First-principles data

We ran PBEsol on randomly placed Ar atoms on W sites in W in Im-3m (3.0 per 100 lattice sites) and found that its typical spacing from one argon atom to the closest other argon atom is 5.20 Å, its typical separation of Ar from its nearest W neighbour is 2.65 Å and its typical spacing from one tungsten atom to the closest other tungsten atom is 2.70 Å.